tetragonal PbTi2SnO6 [#99], ε_biax = -0.75% in the (110) plane | r2SCAN | unit cell dimension a: 5.410 Å | unit-cell edge length c: 4.503 Å | ρ: 6.523 g/cm^3 | average nearest-neighbor distance: 1.968 Å | minimum distance from Ti to its nearest neighbors: 1.735 Å | longest Ti bond length in the first coordination shell: 1.735 Å